Relaxed structures from a DFT study of Ru(acac)2(CO)2 adsorbed on Ru(0001) precovered with 5.7 CO per nm²

They can include metastable forms and reference structures, such as a clean host or a free molecule. Learned potentials proposed many of the starting structures, and made any amorphous part.

A slab (C21H14O15Ru101), relaxed in rev-vdW-DF2 with the first 50 atoms held:
151
Lattice="13.5531 0 0 -6.7765 11.7373 0 0 0 30" pbc="T T F"
Ru 0 1.565 6
Ru 2.711 1.565 6
Ru 5.421 1.565 6
Ru 8.132 1.565 6
Ru 10.842 1.565 6
Ru -1.355 3.912 6
Ru 1.355 3.912 6
Ru 4.066 3.912 6
Ru 6.777 3.912 6
Ru 9.487 3.912 6
Ru -2.711 6.26 6
Ru 0 6.26 6
Ru 2.711 6.26 6
Ru 5.421 6.26 6
Ru 8.132 6.26 6
Ru -4.066 8.607 6
Ru -1.355 8.607 6
Ru 1.355 8.607 6
Ru 4.066 8.607 6
Ru 6.776 8.607 6
Ru -5.421 10.955 6
Ru -2.711 10.955 6
Ru 0 10.955 6
Ru 2.711 10.955 6
Ru 5.421 10.955 6
Ru 1.355 0.782 8.138
Ru 4.066 0.782 8.138
Ru 6.777 0.782 8.138
Ru 9.487 0.782 8.138
Ru 12.198 0.782 8.138
Ru 0 3.13 8.138
Ru 2.711 3.13 8.138
Ru 5.421 3.13 8.138
Ru 8.132 3.13 8.138
Ru 10.843 3.13 8.138
Ru -1.355 5.477 8.138
Ru 1.355 5.477 8.138
Ru 4.066 5.477 8.138
Ru 6.777 5.477 8.138
Ru 9.487 5.477 8.138
Ru -2.711 7.825 8.138
Ru 0 7.825 8.138
Ru 2.711 7.825 8.138
Ru 5.421 7.825 8.138
Ru 8.132 7.825 8.138
Ru -4.066 10.172 8.138
Ru -1.355 10.172 8.138
Ru 1.355 10.172 8.138
Ru 4.066 10.172 8.138
Ru 6.777 10.172 8.138
Ru 5.414 6.24 10.247
Ru -2.716 6.252 10.234
Ru -0.008 6.263 10.247
Ru -1.355 8.62 10.246
Ru 4.056 8.62 10.245
Ru -0.012 1.561 10.257
Ru 2.705 1.562 10.253
Ru 5.419 1.563 10.267
Ru 8.124 1.562 10.265
Ru 10.842 1.563 10.286
Ru -1.355 3.912 10.271
Ru 1.361 3.907 10.269
Ru 4.078 3.919 10.276
Ru 6.783 3.922 10.257
Ru 9.475 3.922 10.273
Ru 2.72 6.263 10.253
Ru 8.131 6.266 10.274
Ru -4.072 8.603 10.253
Ru 1.359 8.596 10.281
Ru 6.785 8.611 10.252
Ru -5.43 10.955 10.261
Ru -2.711 10.954 10.251
Ru -0.006 10.955 10.277
Ru 2.713 10.969 10.29
Ru 5.409 10.957 10.255
Ru 6.748 0.759 12.317
Ru 2.742 3.097 12.333
Ru 8.113 3.147 12.315
Ru -1.352 5.475 12.337
Ru -0.018 7.845 12.299
Ru 1.378 0.811 12.35
Ru 4.029 0.762 12.362
Ru 9.477 0.791 12.394
Ru 0.01 3.151 12.44
Ru 10.836 3.154 12.355
Ru 1.323 5.475 12.45
Ru 4.097 5.488 12.364
Ru 6.741 5.483 12.38
Ru 9.521 5.485 12.358
Ru -2.662 7.788 12.42
Ru 2.721 7.835 12.368
Ru 5.403 7.81 12.395
Ru 8.133 7.831 12.417
Ru -1.353 10.125 12.351
Ru 1.359 10.123 12.389
Ru 4.059 10.143 12.366
Ru -4.096 10.16 12.444
Ru 12.216 0.784 12.452
Ru 5.451 3.105 12.492
Ru 6.794 10.139 12.452
C 2.561 6.242 13.836
C 8.155 6.219 13.781
C 5.413 10.922 13.824
C -2.769 10.965 13.805
C 0.026 1.699 13.864
C 0.117 4.666 13.925
C -5.403 9.646 13.988
C 4.502 2.999 14.175
H 10.914 3.803 14.237
H 0.99 9.58 14.205
C -2.493 7.677 14.304
C 5.397 7.831 14.299
O 6.806 0.622 14.408
O 8.136 3.093 14.397
C 8.036 0.091 14.494
C 9.238 2.329 14.522
O 3.339 3.121 14.53
C 9.219 0.9 14.589
H 10.1 0.426 15.03
O 0.199 1.554 15.035
C 10.456 3.062 14.985
O 8.18 6.126 14.974
O 2.782 6.313 15.004
C 1.316 10.407 14.954
O -2.506 10.87 14.966
O 5.177 10.88 15
O -0.108 4.751 15.088
Ru 6.244 2.549 15.241
O -5.4 9.56 15.166
H 11.252 2.395 15.335
H 2.305 10.12 15.33
O 5.405 7.87 15.45
O -2.393 7.617 15.455
H 0.53 10.254 15.715
H 10.157 3.774 15.774
C 5.919 4.168 16.057
O 4.722 1.673 16.274
O 5.71 5.139 16.642
O 7.548 1.98 16.719
H -3.382 11.163 17.287
C 4.829 0.993 17.354
H 2.696 1.034 17.528
C 3.535 0.385 17.811
C 7.27 1.27 17.761
H 9.263 0.537 18.046
C 6.009 0.776 18.089
C 8.457 0.994 18.64
H 3.534 0.201 18.892
H 5.922 0.187 19
H 8.848 1.945 19.034
H 8.204 0.334 19.477

A slab (C21H14O15Ru101), relaxed in rev-vdW-DF2 with the first 50 atoms held:
151
Lattice="13.5531 0 0 -6.7765 11.7373 0 0 0 30" pbc="T T F"
Ru 0 1.565 6
Ru 2.711 1.565 6
Ru 5.421 1.565 6
Ru 8.132 1.565 6
Ru 10.842 1.565 6
Ru -1.355 3.912 6
Ru 1.355 3.912 6
Ru 4.066 3.912 6
Ru 6.777 3.912 6
Ru 9.487 3.912 6
Ru -2.711 6.26 6
Ru 0 6.26 6
Ru 2.711 6.26 6
Ru 5.421 6.26 6
Ru 8.132 6.26 6
Ru -4.066 8.607 6
Ru -1.355 8.607 6
Ru 1.355 8.607 6
Ru 4.066 8.607 6
Ru 6.776 8.607 6
Ru -5.421 10.955 6
Ru -2.711 10.955 6
Ru 0 10.955 6
Ru 2.711 10.955 6
Ru 5.421 10.955 6
Ru 1.355 0.782 8.138
Ru 4.066 0.782 8.138
Ru 6.777 0.782 8.138
Ru 9.487 0.782 8.138
Ru 12.198 0.782 8.138
Ru 0 3.13 8.138
Ru 2.711 3.13 8.138
Ru 5.421 3.13 8.138
Ru 8.132 3.13 8.138
Ru 10.843 3.13 8.138
Ru -1.355 5.477 8.138
Ru 1.355 5.477 8.138
Ru 4.066 5.477 8.138
Ru 6.777 5.477 8.138
Ru 9.487 5.477 8.138
Ru -2.711 7.825 8.138
Ru 0 7.825 8.138
Ru 2.711 7.825 8.138
Ru 5.421 7.825 8.138
Ru 8.132 7.825 8.138
Ru -4.066 10.172 8.138
Ru -1.355 10.172 8.138
Ru 1.355 10.172 8.138
Ru 4.066 10.172 8.138
Ru 6.777 10.172 8.138
Ru -0.011 1.557 10.248
Ru -0.016 6.245 10.242
Ru 5.41 6.239 10.241
Ru 8.136 6.274 10.238
Ru -1.352 8.618 10.245
Ru 2.708 1.573 10.257
Ru 5.422 1.565 10.274
Ru 8.13 1.571 10.274
Ru 10.837 1.568 10.285
Ru -1.35 3.915 10.28
Ru 1.356 3.908 10.271
Ru 4.077 3.907 10.289
Ru 6.778 3.909 10.251
Ru 9.479 3.914 10.277
Ru -2.699 6.244 10.253
Ru 2.717 6.27 10.258
Ru -4.079 8.606 10.261
Ru 1.365 8.6 10.263
Ru 4.067 8.622 10.268
Ru 6.784 8.601 10.257
Ru -2.704 10.947 10.289
Ru -0.01 10.942 10.272
Ru -5.42 10.958 10.267
Ru 2.713 10.972 10.298
Ru 5.404 10.965 10.254
Ru 1.355 0.793 12.3
Ru 6.763 0.753 12.319
Ru 2.724 3.098 12.34
Ru 8.113 3.165 12.329
Ru -1.366 5.471 12.319
Ru 4.088 5.49 12.32
Ru 9.51 5.503 12.303
Ru 2.721 7.829 12.314
Ru 4.04 0.751 12.372
Ru 9.467 0.796 12.408
Ru 12.212 0.79 12.377
Ru 10.867 3.159 12.355
Ru 1.393 5.478 12.419
Ru 6.801 5.517 12.388
Ru -2.72 7.781 12.419
Ru -0.001 7.819 12.431
Ru 5.359 7.799 12.429
Ru 8.138 7.864 12.378
Ru -1.356 10.14 12.367
Ru 1.381 10.134 12.352
Ru -4.085 10.163 12.405
Ru 4.059 10.159 12.374
Ru 0.009 3.081 12.454
Ru 5.447 3.096 12.498
Ru 6.796 10.176 12.468
C -2.732 10.968 13.792
C 5.479 11.001 13.815
C 7.847 9.349 13.97
C 4.499 2.89 14.175
C 7.402 5.884 14.153
C 0.124 2.821 14.313
H 10.916 3.878 14.293
C 1.795 5.484 14.27
C -3.028 7.558 14.275
C -0.118 7.722 14.306
C 4.932 7.802 14.277
H 1.113 9.69 14.275
O 6.861 0.628 14.413
O 8.076 3.142 14.42
C 8.119 0.163 14.518
O 3.323 2.981 14.517
C 9.26 1.014 14.61
C 9.216 2.443 14.552
H 10.163 0.574 15.04
C 1.456 10.493 15.004
O -2.565 10.799 14.965
O 5.246 11.057 14.994
C 10.387 3.223 15.061
O 7.971 9.263 15.142
Ru 6.214 2.502 15.274
O 7.724 6.039 15.261
H 2.474 10.234 15.322
O 2.042 5.498 15.402
O -3.189 7.423 15.414
O 4.68 7.821 15.409
H 11.143 2.576 15.519
O 0.187 2.665 15.463
O -0.161 7.689 15.466
H 10.02 3.974 15.781
H 0.729 10.342 15.822
C 5.734 4.06 16.132
O 4.733 1.538 16.291
O 7.551 1.971 16.742
O 5.375 4.976 16.734
C 4.884 0.833 17.349
H -3.199 10.89 17.405
H 2.748 0.721 17.456
C 7.318 1.195 17.746
C 3.622 0.17 17.824
H 9.321 0.474 17.981
C 6.084 0.629 18.058
C 8.527 0.922 18.598
H 3.598 0.098 18.919
H -0.746 11.734 18.943
H 8.921 1.872 18.99
H 8.298 0.251 19.433

A slab (C21H14O15Ru101), relaxed in rev-vdW-DF2 with the first 50 atoms held:
151
Lattice="13.5531 0 0 -6.7765 11.7373 0 0 0 30" pbc="T T F"
Ru 0 1.565 6
Ru 2.711 1.565 6
Ru 5.421 1.565 6
Ru 8.132 1.565 6
Ru 10.842 1.565 6
Ru -1.355 3.912 6
Ru 1.355 3.912 6
Ru 4.066 3.912 6
Ru 6.777 3.912 6
Ru 9.487 3.912 6
Ru -2.711 6.26 6
Ru 0 6.26 6
Ru 2.711 6.26 6
Ru 5.421 6.26 6
Ru 8.132 6.26 6
Ru -4.066 8.607 6
Ru -1.355 8.607 6
Ru 1.355 8.607 6
Ru 4.066 8.607 6
Ru 6.776 8.607 6
Ru -5.421 10.955 6
Ru -2.711 10.955 6
Ru 0 10.955 6
Ru 2.711 10.955 6
Ru 5.421 10.955 6
Ru 1.355 0.782 8.138
Ru 4.066 0.782 8.138
Ru 6.777 0.782 8.138
Ru 9.487 0.782 8.138
Ru 12.198 0.782 8.138
Ru 0 3.13 8.138
Ru 2.711 3.13 8.138
Ru 5.421 3.13 8.138
Ru 8.132 3.13 8.138
Ru 10.843 3.13 8.138
Ru -1.355 5.477 8.138
Ru 1.355 5.477 8.138
Ru 4.066 5.477 8.138
Ru 6.777 5.477 8.138
Ru 9.487 5.477 8.138
Ru -2.711 7.825 8.138
Ru 0 7.825 8.138
Ru 2.711 7.825 8.138
Ru 5.421 7.825 8.138
Ru 8.132 7.825 8.138
Ru -4.066 10.172 8.138
Ru -1.355 10.172 8.138
Ru 1.355 10.172 8.138
Ru 4.066 10.172 8.138
Ru 6.777 10.172 8.138
Ru -2.705 6.251 10.246
Ru -0.009 6.254 10.237
Ru -1.369 8.619 10.244
Ru 5.404 10.95 10.249
Ru -0.012 1.554 10.254
Ru 2.702 1.557 10.253
Ru 5.424 1.563 10.274
Ru 8.124 1.57 10.275
Ru 10.84 1.566 10.271
Ru -1.356 3.913 10.273
Ru 1.364 3.911 10.275
Ru 4.077 3.912 10.274
Ru 6.778 3.916 10.258
Ru 9.487 3.918 10.271
Ru 5.416 6.239 10.25
Ru 2.717 6.268 10.258
Ru 8.126 6.263 10.26
Ru -4.075 8.607 10.26
Ru 1.366 8.597 10.268
Ru 4.065 8.607 10.253
Ru 6.785 8.614 10.257
Ru -2.706 10.95 10.263
Ru -0.009 10.948 10.272
Ru -5.43 10.956 10.271
Ru 2.715 10.969 10.288
Ru 6.764 0.761 12.325
Ru 2.741 3.09 12.333
Ru 10.839 3.147 12.323
Ru 8.133 3.188 12.341
Ru -1.371 5.452 12.343
Ru 6.769 5.495 12.313
Ru 9.484 5.486 12.307
Ru 8.118 7.796 12.332
Ru 1.38 10.137 12.333
Ru 1.375 0.814 12.354
Ru 4.032 0.761 12.363
Ru 9.458 0.8 12.421
Ru 1.32 5.465 12.438
Ru 4.1 5.479 12.371
Ru -2.735 7.779 12.425
Ru -0.019 7.846 12.411
Ru 2.72 7.834 12.372
Ru 5.435 7.795 12.418
Ru -1.36 10.14 12.36
Ru 4.052 10.141 12.364
Ru 12.199 0.79 12.45
Ru 0.003 3.146 12.45
Ru 5.446 3.107 12.498
Ru 6.788 10.145 12.461
Ru -4.1 10.167 12.461
C 2.655 6.185 13.804
C -2.729 10.95 13.804
C 5.386 10.921 13.82
C -0.012 1.692 13.87
C 0.146 4.577 13.94
C -5.435 9.879 14.02
C 4.482 3.011 14.179
C -3.111 7.551 14.267
C -0.106 7.793 14.297
C 5.537 7.801 14.315
H 1.099 9.838 14.343
O 6.892 0.715 14.413
O 8.051 3.272 14.432
C 8.168 0.287 14.528
O 3.312 3.115 14.522
C 9.284 1.168 14.62
C 9.21 2.604 14.58
O 0.179 1.529 15.035
H 10.292 4.449 14.963
O 2.827 6.288 14.98
C 1.522 10.623 15.037
O -2.459 10.846 14.965
O 5.139 10.879 14.994
H 10.196 0.753 15.062
H 11.304 2.963 15.104
O -0.043 4.691 15.104
O -5.429 9.789 15.196
Ru 6.21 2.593 15.256
C 10.301 3.39 15.254
H 2.555 10.351 15.282
O -3.316 7.419 15.401
O -0.134 7.773 15.455
O 5.597 7.842 15.466
H 0.86 10.506 15.915
C 5.844 4.195 16.088
O 4.711 1.643 16.262
H 10.081 3.347 16.339
O 7.521 2.053 16.742
O 5.653 5.169 16.674
H 2.701 0.795 17.344
C 4.84 0.928 17.314
H -3.227 10.974 17.383
C 7.269 1.274 17.741
C 3.567 0.27 17.765
H 9.271 0.554 17.995
C 6.03 0.714 18.037
C 8.467 0.992 18.607
H 5.964 0.076 18.917
H 3.504 0.236 18.86
H 8.854 1.937 19.018
H 8.227 0.31 19.429

A slab (C21H14O15Ru101), relaxed in rev-vdW-DF2 with the first 50 atoms held:
151
Lattice="13.5531 0 0 -6.7765 11.7373 0 0 0 30" pbc="T T F"
Ru 0 1.565 6
Ru 2.711 1.565 6
Ru 5.421 1.565 6
Ru 8.132 1.565 6
Ru 10.842 1.565 6
Ru -1.355 3.912 6
Ru 1.355 3.912 6
Ru 4.066 3.912 6
Ru 6.777 3.912 6
Ru 9.487 3.912 6
Ru -2.711 6.26 6
Ru 0 6.26 6
Ru 2.711 6.26 6
Ru 5.421 6.26 6
Ru 8.132 6.26 6
Ru -4.066 8.607 6
Ru -1.355 8.607 6
Ru 1.355 8.607 6
Ru 4.066 8.607 6
Ru 6.776 8.607 6
Ru -5.421 10.955 6
Ru -2.711 10.955 6
Ru 0 10.955 6
Ru 2.711 10.955 6
Ru 5.421 10.955 6
Ru 1.355 0.782 8.138
Ru 4.066 0.782 8.138
Ru 6.777 0.782 8.138
Ru 9.487 0.782 8.138
Ru 12.198 0.782 8.138
Ru 0 3.13 8.138
Ru 2.711 3.13 8.138
Ru 5.421 3.13 8.138
Ru 8.132 3.13 8.138
Ru 10.843 3.13 8.138
Ru -1.355 5.477 8.138
Ru 1.355 5.477 8.138
Ru 4.066 5.477 8.138
Ru 6.777 5.477 8.138
Ru 9.487 5.477 8.138
Ru -2.711 7.825 8.138
Ru 0 7.825 8.138
Ru 2.711 7.825 8.138
Ru 5.421 7.825 8.138
Ru 8.132 7.825 8.138
Ru -4.066 10.172 8.138
Ru -1.355 10.172 8.138
Ru 1.355 10.172 8.138
Ru 4.066 10.172 8.138
Ru 6.777 10.172 8.138
Ru -0.011 1.56 10.243
Ru 5.411 6.242 10.249
Ru -2.715 6.256 10.242
Ru 2.724 6.26 10.248
Ru -4.062 8.606 10.245
Ru -1.354 8.604 10.239
Ru 4.058 8.61 10.246
Ru 6.782 8.616 10.249
Ru -5.434 10.948 10.249
Ru -2.724 10.968 10.248
Ru 2.724 1.561 10.266
Ru 5.419 1.556 10.285
Ru 8.12 1.565 10.279
Ru 10.832 1.553 10.277
Ru -1.342 3.911 10.284
Ru 1.358 3.898 10.27
Ru 4.073 3.92 10.281
Ru 6.789 3.92 10.257
Ru 9.485 3.916 10.268
Ru -0.006 6.271 10.255
Ru 8.125 6.27 10.272
Ru 1.352 8.594 10.286
Ru 0.003 10.951 10.265
Ru 2.711 10.967 10.296
Ru 5.421 10.952 10.274
Ru 4.038 0.757 12.328
Ru 6.756 0.754 12.331
Ru 2.732 3.118 12.334
Ru 10.863 3.132 12.329
Ru 8.131 3.161 12.338
Ru -0.002 7.841 12.313
Ru 1.351 0.809 12.43
Ru 9.46 0.803 12.416
Ru 12.193 0.819 12.381
Ru -0.042 3.123 12.363
Ru -1.365 5.436 12.358
Ru 4.096 5.491 12.365
Ru 6.732 5.485 12.372
Ru 9.514 5.472 12.361
Ru -2.669 7.772 12.426
Ru 2.715 7.838 12.369
Ru 5.416 7.825 12.409
Ru 8.129 7.818 12.38
Ru 1.374 10.118 12.359
Ru 4.048 10.136 12.373
Ru -4.11 10.156 12.414
Ru -1.365 10.161 12.402
Ru 6.759 10.177 12.392
Ru 5.456 3.1 12.492
Ru 1.32 5.468 12.461
C 2.565 6.228 13.841
C 8.124 6.232 13.765
C 5.39 10.988 13.766
C 0.11 4.716 13.901
C 4.511 3.002 14.175
C -4.613 9.847 14.217
C 1.223 1.076 14.3
C -2.471 7.316 14.253
C 5.433 7.89 14.31
C -1.546 10.175 14.278
O 6.932 0.674 14.416
O 8.074 3.211 14.43
H 1.153 9.746 14.368
C 8.205 0.231 14.511
O 3.347 3.126 14.53
C 9.317 1.119 14.616
C 9.231 2.551 14.593
H 10.295 4.401 15.005
O 8.127 6.197 14.962
O 2.795 6.319 15.006
C 1.578 10.567 15.028
O 5.301 11.033 14.967
H 10.233 0.708 15.051
H 11.324 2.922 15.097
O -0.067 4.592 15.068
Ru 6.233 2.54 15.244
H 2.623 10.317 15.247
C 10.32 3.337 15.271
O -4.838 9.698 15.349
O 1.13 1.224 15.444
O -2.362 7.077 15.384
O -1.629 10.16 15.436
O 5.448 7.948 15.462
H 0.953 10.46 15.933
C 5.828 4.131 16.087
O 4.741 1.504 16.183
H 10.111 3.268 16.357
O 7.532 2.013 16.746
O 5.591 5.096 16.671
H -3.394 11.095 17.101
C 4.839 0.902 17.312
H 2.724 0.915 17.613
C 3.57 0.228 17.747
C 7.243 1.343 17.808
C 5.988 0.822 18.119
H 9.239 0.666 18.186
C 8.41 1.138 18.735
H -3.15 11.629 18.788
H 5.893 0.278 19.057
H 8.772 2.115 19.089
H 8.147 0.516 19.597

A slab (C21H14O15Ru101), relaxed in rev-vdW-DF2 with the first 50 atoms held:
151
Lattice="13.5531 0 0 -6.7765 11.7373 0 0 0 30" pbc="T T F"
Ru 0 1.565 6
Ru 2.711 1.565 6
Ru 5.421 1.565 6
Ru 8.132 1.565 6
Ru 10.842 1.565 6
Ru -1.355 3.912 6
Ru 1.355 3.912 6
Ru 4.066 3.912 6
Ru 6.777 3.912 6
Ru 9.487 3.912 6
Ru -2.711 6.26 6
Ru 0 6.26 6
Ru 2.711 6.26 6
Ru 5.421 6.26 6
Ru 8.132 6.26 6
Ru -4.066 8.607 6
Ru -1.355 8.607 6
Ru 1.355 8.607 6
Ru 4.066 8.607 6
Ru 6.776 8.607 6
Ru -5.421 10.955 6
Ru -2.711 10.955 6
Ru 0 10.955 6
Ru 2.711 10.955 6
Ru 5.421 10.955 6
Ru 1.355 0.782 8.138
Ru 4.066 0.782 8.138
Ru 6.777 0.782 8.138
Ru 9.487 0.782 8.138
Ru 12.198 0.782 8.138
Ru 0 3.13 8.138
Ru 2.711 3.13 8.138
Ru 5.421 3.13 8.138
Ru 8.132 3.13 8.138
Ru 10.843 3.13 8.138
Ru -1.355 5.477 8.138
Ru 1.355 5.477 8.138
Ru 4.066 5.477 8.138
Ru 6.777 5.477 8.138
Ru 9.487 5.477 8.138
Ru -2.711 7.825 8.138
Ru 0 7.825 8.138
Ru 2.711 7.825 8.138
Ru 5.421 7.825 8.138
Ru 8.132 7.825 8.138
Ru -4.066 10.172 8.138
Ru -1.355 10.172 8.138
Ru 1.355 10.172 8.138
Ru 4.066 10.172 8.138
Ru 6.777 10.172 8.138
Ru 0.014 1.573 10.262
Ru 2.711 1.553 10.253
Ru 5.42 1.572 10.292
Ru 8.132 1.552 10.253
Ru 10.827 1.573 10.263
Ru -1.356 3.891 10.267
Ru 1.335 3.926 10.265
Ru 4.072 3.904 10.271
Ru 6.771 3.904 10.273
Ru 9.507 3.924 10.265
Ru 2.706 6.245 10.261
Ru 8.136 6.244 10.263
Ru -2.725 6.271 10.268
Ru 0.014 6.271 10.268
Ru 5.421 6.265 10.269
Ru -4.059 8.604 10.258
Ru -1.357 8.59 10.278
Ru 1.349 8.604 10.258
Ru 4.064 8.614 10.268
Ru 6.779 8.615 10.266
Ru 5.422 10.945 10.279
Ru -5.439 10.951 10.255
Ru -2.702 10.96 10.268
Ru -0.007 10.959 10.268
Ru 2.727 10.951 10.257
Ru 1.359 0.775 12.313
Ru 9.49 0.774 12.316
Ru -0.003 3.123 12.32
Ru 10.847 3.123 12.321
Ru 1.353 5.473 12.325
Ru 4.095 5.471 12.321
Ru 6.752 5.473 12.323
Ru 9.492 5.47 12.325
Ru -2.684 7.831 12.333
Ru -0.025 7.835 12.333
Ru 5.425 7.812 12.324
Ru -1.351 10.136 12.322
Ru 4.084 10.168 12.331
Ru 6.764 10.164 12.33
Ru 4.039 0.778 12.391
Ru 6.805 0.775 12.39
Ru 2.68 3.146 12.44
Ru 5.422 3.166 12.392
Ru 2.723 7.793 12.448
Ru 1.342 10.188 12.45
Ru 12.202 0.781 12.457
Ru 8.166 3.14 12.45
Ru -1.352 5.479 12.453
Ru 8.126 7.795 12.453
Ru -4.044 10.19 12.45
C 5.418 1.496 13.765
C 12.256 0.801 14.344
C 2.524 3.223 14.322
C 8.298 3.186 14.334
C -1.35 5.426 14.342
C 2.722 7.623 14.328
C 8.18 7.623 14.328
C -3.924 10.44 14.316
C 1.249 10.434 14.322
O 5.425 1.574 14.963
H 5.385 4.1 15.446
O 12.296 0.808 15.503
O 8.365 3.213 15.491
O 2.431 3.273 15.475
O -1.351 5.392 15.5
H 6.341 5.618 15.461
O 2.722 7.529 15.484
O 8.22 7.523 15.484
O -3.853 10.578 15.467
O 1.196 10.571 15.472
H 4.548 5.659 15.598
C 5.461 5.112 15.876
H 1.524 0.639 17.209
H 3.806 0.435 17.324
H 7.061 1.29 17.348
H -0.743 11.568 17.336
C 5.53 4.985 17.374
H 7.526 5.721 17.438
H 0.853 2.264 17.566
O 4.46 4.537 17.915
C 6.382 0.667 17.951
C 3.937 1.26 18.022
C 1.428 1.42 17.971
C 6.708 5.344 18.049
C 5.252 1.52 18.449
C 2.768 1.911 18.449
H 6.962 0.287 18.804
H 0.861 1.019 18.826
H 8.868 6.243 19.225
O 5.597 2.449 19.263
O 2.699 2.904 19.263
C 6.912 5.329 19.439
Ru 4.337 3.953 19.886
C 8.219 5.82 20
O 6.075 4.939 20.331
C 3.257 5.41 20.379
H 8.738 4.982 20.488
O 2.583 6.295 20.677
H 8.027 6.576 20.774
C 4.212 3.302 21.643
O 4.144 2.909 22.724
